First-principles data

With r²SCAN, we obtain for melt-quenched amorphous Ni24W76 (remark: a learned potential made the glass) a gravimetric density of 17.11 g/cm^3, an average coordination number of 12.5, a mean bond length ⟨d⟩ of 2.787 Å and a formation energy per atom (E_form) of 0.311 eV atom⁻¹.
With r²SCAN, we obtain for glassy Ti0.52Zr0.25Hf0.23O2 (remark: a learned potential made the glass) a static relative permittivity of 25.7.
With r2SCAN+rVV10, we obtain for amorphous Sn67Ga33 oxide (remark: a learned potential made the glass) a gravimetric density of 6.147 g/cm^3, a Young's modulus E of 121 GPa, an average number of nearest neighbors per cation of 5.51, a mean bond length ⟨d⟩ of 2.019 Å and a formation energy per atom (E_form) of -1.80 eV atom⁻¹.
Calculations on glassy Hf0.56Ti0.31Si0.13O2 with r²SCAN (remark: a learned potential made the glass) yield a static relative permittivity of 17.6.
With r²SCAN, we obtain for glassy Al7Mo44N37W12 (remark: a learned potential made the glass) a gravimetric density of 9.465 g/cm^3, an average coordination number of 9.27, a mean bond length ⟨d⟩ of 2.584 Å and a formation energy per atom (E_form) of -0.167 eV atom⁻¹.
With r²SCAN, we obtain for glassy SiZrOxNy (Si:Zr = 91:9, O:N = 93:7) (remark: a learned potential made the glass) a static relative permittivity of 4.69.
Calculations on glassy SiCaOxNy (Si:Ca = 69:31, O:N = 42:58) with r²SCAN (remark: a learned potential made the glass) yield a static relative permittivity of 9.61.
With r2SCAN+rVV10, we obtain for glassy Ge27Te73 (remark: a learned potential made the glass) a gravimetric density of 5.368 g/cm^3, a Young's modulus E of 19.2 GPa, an average coordination number of 2.63, a mean bond length ⟨d⟩ of 2.692 Å and a formation energy per atom (E_form) of 0.0715 eV atom⁻¹.
Calculations on glassy SiMgOxNy (Si:Mg = 82:18, O:N = 91:9) with r²SCAN (remark: a learned potential made the glass) yield a formation energy per atom (ΔEf) of -2.719 eV atom⁻¹.
With r2SCAN with HSE06's shift, we obtain for glassy Ti0.4Nb0.11Bi0.08Te0.41O2.015 (remark: a learned potential made the glass) a calculated optical gap E_opt from Tauc extrapolation of 3.73 eV and a n(633 nm) of 2.260.
With r2SCAN with HSE06's shift, we obtain for amorphous Zn52Sn32Ge16 oxide (remark: a learned potential made the glass) a n(633 nm) of 2.006.
With r²SCAN, we obtain for amorphous Ge32Si24Te44 (remark: a learned potential made the glass) a static relative permittivity of 17.7.
With r2SCAN with HSE06's shift, we obtain for glassy In0.88Hf0.12O1.56 (remark: a learned potential made the glass) a n(633 nm) of 2.112.
With r²SCAN, we obtain for glassy Hf0.52Sr0.19Si0.18Zr0.11O1.81 (remark: a learned potential made the glass) a static relative permittivity of 13.2.
Calculations on amorphous Ge47As8Se45 with r2SCAN with HSE06's shift (remark: a learned potential made the glass) yield a n(1550 nm) of 3.717.
With r²SCAN, we obtain for melt-quenched amorphous Fe74P18Si8 (remark: a learned potential made the glass) a gravimetric density of 6.957 g/cm^3, an average coordination number of 12.1, a mean bond length ⟨d⟩ of 2.555 Å and a formation energy per atom (E_form) of -0.144 eV atom⁻¹.
With r2SCAN with HSE06's shift, we obtain for amorphous Ge26Ga11Te63 (remark: a learned potential made the glass; this method failed a lab check: Tauc gap, between like materials) a calculated optical gap E_opt from Tauc extrapolation of 0.514 eV.
With r2SCAN with HSE06's shift, we obtain for glassy Nb0.34Zr0.3Y0.2Sc0.16O1.99 (remark: a learned potential made the glass) a calculated optical gap E_opt from Tauc extrapolation of 4.40 eV and a n(633 nm) of 2.163.
Calculations on amorphous Si88Zr12 oxynitride with 74% N with r²SCAN (remark: a learned potential made the glass) yield a static relative permittivity of 9.48.
Calculations on glassy In0.53Sn0.34Ga0.13O1.67 with r2SCAN with HSE06's shift (remark: a learned potential made the glass) yield a n(633 nm) of 2.081.
Calculations on glassy Ta0.41Si0.36Hf0.23O2.205 with r2SCAN+rVV10 (remark: a learned potential made the glass) yield a gravimetric density of 5.801 g/cm^3, a Young's modulus E of 83.2 GPa, an average number of nearest neighbors per cation of 5.01, a mean bond length ⟨d⟩ of 1.886 Å and a formation energy per atom (E_form) of -3.12 eV atom⁻¹.
With r2SCAN+rVV10, we obtain for glassy AlScOxNy (Al:Sc = 90:10, O:N = 73:27) (remark: a learned potential made the glass) a gravimetric density of 3.205 g/cm^3, a Young's modulus E of 172 GPa, an average number of nearest neighbors per cation of 4.48, a mean bond length ⟨d⟩ of 1.871 Å and a formation energy per atom (E_form) of -2.72 eV atom⁻¹.
Calculations on amorphous Al50Si22La20Ti8 oxide with HSE06 (remark: a learned potential made the glass) yield a calculated electronic band gap taking tail states into account of 4.54 eV.
Calculations on glassy Zr0.81Ti0.11La0.08O1.96 with r2SCAN+rVV10 (remark: a learned potential made the glass) yield a gravimetric density of 5.453 g/cm^3, a Young's modulus E of 131 GPa, an average number of nearest neighbors per cation of 6.60, a mean bond length ⟨d⟩ of 2.157 Å and a formation energy per atom (E_form) of -3.64 eV atom⁻¹.
Calculations on amorphous Ta46Hf36Zr18 oxide with r2SCAN+rVV10 (remark: a learned potential made the glass) yield a gravimetric density of 8.025 g/cm^3, a Young's modulus E of 121 GPa, an average number of nearest neighbors per cation of 6.16, a mean bond length ⟨d⟩ of 2.056 Å and a formation energy per atom (E_form) of -3.37 eV atom⁻¹.
With r²SCAN, we obtain for glassy Ge38Se30Te32 (remark: a learned potential made the glass) a static relative permittivity of 18.0.
Calculations on glassy Zn0.62Ga0.28Sn0.1O1.24 with r²SCAN (remark: a learned potential made the glass) yield a static relative permittivity of 13.2.
With r2SCAN with HSE06's shift, we obtain for glassy Sn0.34Ga0.33In0.33O1.67 (remark: a learned potential made the glass) a n(633 nm) of 2.045.
With r2SCAN with HSE06's shift, we obtain for amorphous Hf58Al29La13 oxide (remark: a learned potential made the glass) a calculated optical gap E_opt from Tauc extrapolation of 5.72 eV and a n(633 nm) of 1.982.
Calculations on glassy Al0.66Ta0.21Hf0.13O1.775 with r2SCAN with HSE06's shift (remark: a learned potential made the glass) yield a calculated optical gap E_opt from Tauc extrapolation of 4.94 eV and a n(633 nm) of 1.871.
Calculations on glassy YAlHfOxNy (Y:Al:Hf = 37:36:27, O:N = 85:15) with r2SCAN+rVV10 (remark: a learned potential made the glass) yield a gravimetric density of 5.968 g/cm^3, a Young's modulus E of 137 GPa, an average number of nearest neighbors per cation of 5.58, a mean bond length ⟨d⟩ of 2.121 Å and a formation energy per atom (E_form) of -3.28 eV atom⁻¹.
Calculations on glassy W0.16Nb0.12Te0.72O2.22 with r2SCAN+rVV10 (remark: a learned potential made the glass) yield a gravimetric density of 5.668 g/cm^3, a Young's modulus E of 46.2 GPa, an average number of nearest neighbors per cation of 4.46, a mean bond length ⟨d⟩ of 1.946 Å and a formation energy per atom (E_form) of -1.55 eV atom⁻¹.